Simulation summary

Crystal; Case; Method; Remark; N(EF) in cation plane 1 [per eV per cation]; N(EF) in cation plane 2 [per eV per cation]; N(EF) in cation plane 3 [per eV per cation]; N(EF) in cation plane 4 [per eV per cation]; N(EF) in cation plane 5 [per eV per cation]; N(EF) in cation plane 6 [per eV per cation]
W(110)/w-Al₀.₆₇Sc₀.₃₃N(0001)/W(110) capacitor in short circuit; 8 cation planes thick, ordered alloy with zigzag chains of the rarer cation, bcc W strained to fit the film, abrupt single-domain model, with 1 N added for each outermost cation at its top interface, polarized away from the top interface, planes counted from the interface that the polarization points away from; r2SCAN+rVV10; "not checked against measurements; an electrode reconstructed"; 0.0071; 0.0010; 0.00016; 6.4e-05; 0.00028; 0.0012
TiN/o-HfO₂/TiN stack in short circuit ((001)-oriented Pca2_1 film, Ti-terminated (111) electrodes); 8 cation planes thick, rock-salt TiN strained to fit the film, abrupt single-domain model, polarization counted from cubic fluorite, with 1/2 O removed for each outermost cation at its top interface, polarized away from the top interface, planes counted from the interface that the polarization points away from; r2SCAN+rVV10; not checked against measurements; 0.41; 0.014; 0.0016; 0.00014; 0.00012; 0.0015